Calculated properties

formula & case & theory & highest occupied level of the slab relative to the vacuum level before the reaction [eV] & energy of the slab's lowest unoccupied state relative to the vacuum level before reaction [eV] & outward dipole moment of the cell at the transition state relative to the unreacted surface [e Å] \\
\hline
(101) surface of α-cristobalite SiO$_{2}$ with 4.9 Q³ silanols per nm² & reaction O-B(OiPr)2* + H2O → O-B(OH)(OiPr)* + iPrOH (co-reactant's ligand exchange; following O-H* + B(OiPr)3 → O-B(OiPr)2* + iPrOH; the grafted B is bonded to one O of the surface), 1.63 nm² supercell & r2SCAN+rVV10 & -7.16 & -1.27 & 0.08 \\